Computed values

[LAK on r2SCAN geometries] amorphous InGaZnO4, In atom (bonded to 5 O; 3.17 Å from the defect) at interstitial H (charge -1; as H on metal; nearest metals Zn at 1.7 Å, Zn at 1.8 Å, In at 2.2 Å, Zn at 2.5 Å and In at 3.2 Å) (remark: such values missed their lab check, which had only other elements; a learned potential made the glass; usually not the lowest form at this charge): quadrupole coupling constant C_Q of ¹¹⁵In = -167 MHz